First-principles data

| Formula | Symmetry | Case | Theory | Remark | Gallium-69 contact hyperfine constant [MHz] | b(⁶⁹Ga) (axial hf term, A∥ = a + 2b) [MHz] |
|---|---|---|---|---|---|---|
| wurtzite GaN | - | B dopant on a Ga site adjacent to a F interstitial, charge 0, spin 1/2, about Cs symmetry, nucleus: Ga with 4 N at 1.92 to 1.95 Å, 1.92 Å from the atom with the most spin | DD-PBE0 on HSE06 geometries | the isotropic part lacks core polarization | -37.9 | 2.53 |
| beta-Ga2O3 | C2/m | Zn on Ga's site next to interstitial Li, charge +2, spin 1, on the Ga site with 4 O at a mean 1.84 Å, about Cs symmetry, nucleus: Ga with 4 O at 1.82 to 1.89 Å, 1.89 Å from the atom with the most spin, mean of 2 alike | DD-PBE0 on HSE06 geometries | the isotropic part lacks core polarization | -38.0 | 0.55 |